Simulation summary

compound	symmetry	case	functional	remark	IP [eV]	experimental value
SrAlSnH	P3m1	(11-20) surface, 8.9 Å film	HSE06	-	4.10	-
GeSi3	R3m	(11-20) surface, 5.8 Å film, hydrogen-capped	PBEsol	-	4.75	-
zinc-blende Si0.5Ge0.5 (110) surface	F-43m	17.7 Å film, hydrogen-capped	PBE	-	4.44	-
ZnBe3STeSe2 (010) surface	Cm	7.6 Å film	PBEsol	-	6.07	-
PbGeSSe (110) surface	Pmn2_1	7.6 Å film	LDA	-	4.50	-
ordered Sb2S0.5SeTe1.5	-	isolated sheet	HSE06	doubtful	5.56	-
1T-SnSe2	P-3m1	sheet, 5 layers	PBE+D3(BJ)	-	5.82	-
wurtzite AlN	P63mc	(10-10) surface, 5.4 Å film	rVV10	-	5.82	AlN (P63mc): ionisation energy 9.5 eV (air-exposed epitaxial film, unchanged after sputter and anneal, synchrotron ARUPS)
ordered Ge0.5Si0.5O2 (100) surface	Pmn2_1	5.6 Å film	PBEsol	-	8.06	-
In3AsSb2 (11-20) surface	P3m1	6.8 Å film	LDA	-	4.83	-
brucite MgH2O2	P-3m1	isolated sheet, 3 layers	rev-vdW-DF2	-	4.59	-
ordered Cd0.5Zn0.5S0.5Se0.5 (11-20) surface	P3m1	8.1 Å film	PBE	-	5.96	-